{"formula": "(210)-oriented B2 IrAl surface", "sg": "Pm-3m, cubic", "xc": "r2SCAN", "surface energy per unit area [J/m²]": 2.39}
{"formula": "(10-1)-oriented triclinic Fe4Al3Si surface", "sg": "P-1, triclinic", "xc": "r2SCAN", "surface energy per unit area [J/m²]": 1.64}